a free-standing (110) film of 6 cation layers cut from tetragonal (P42/nmc) ZrO2, indexed on a 3.6 × 3.6 × 5.2 Å cell, with 1 × (3 O replaced by 2 N) on each face per 26 Å² cell by one-shot HSE06 on r2SCAN+rVV10 orbitals and geometries (remark: this method missed its lab check; it may have no barrier to the lower form; only metastable; the k-mesh can miss a band edge) => bulk-based ionization potential (IP) of the surface with higher E_vac 9.00 eV, ionization energy from the bulk VBM at the surface with the lower vacuum level 7.29 eV
a free-standing (110) film of 6 cation layers cut from tetragonal (P42/nmc) Hf0.5Zr0.5O2, indexed on a 3.6 × 3.6 × 5.2 Å cell, Hf and Zr in alternate planes, with 2 HF taken up on each face per 26 Å² cell by HSE06 on r2SCAN+rVV10 geometries (remark: this method missed its lab check; it may have no barrier to the lower form; sensitive to the arrangement of H; only metastable; the k-mesh can miss a band edge) => bulk-referenced ionization potential (average of the two surfaces) 8.29 eV
vacuum-separated HfO2 (110) slab containing 2 cation planes and constructed from the nonpolar orthorhombic structure (space group Pbcn), indexed on a 4.9 × 5.7 × 5.2 Å cell, bare by HSE06 on r2SCAN+rVV10 geometries (remark: this method missed its lab check; the k-mesh can miss a band edge) => bulk-referenced ionization potential (average of the two surfaces) 7.84 eV
wurtzite AlN (10-10) slab model (space group P63mc, 6 cation layers, no substrate), 2×1 cell, with 2 HCl taken up on each face per 31 Å² cell by one-shot HSE06 on r2SCAN+rVV10 orbitals and geometries (remark: this method missed its lab check; sensitive to the arrangement of H; the k-mesh can miss a band edge) => bulk-referenced ionization potential (average of the two surfaces) 8.98 eV